| Crystal | Space group | System | Method | Result |
|---|---|---|---|---|
| BaPt4In intermetallic | F-43m, cubic | Cs replacing Ba, substitution level 1/4 | PBEsol+SOC | density of states within about 0.4 eV of the Fermi energy 0.538 states/eV per atom |
| Ti4C3S | P63/mmc, hexagonal | F replacing C (site 2 of 2), doped with 16.7% fluorine | GGA-PBEsol | density of states within about 0.4 eV of the Fermi energy 0.417 states/eV per atom |
| L12 AuCu3 | Pm-3m, cubic | Ni replacing Cu, substitution level 1/24 | HSE06 | density of states within about 0.4 eV of the Fermi energy 0.224 states/eV per atom |
| double perovskite Ca2AlNbO6 | - | neutral O interstitial, 40-atom simulation cell | r²SCAN | largest displacement magnitude among host-lattice atoms 0.889 Å |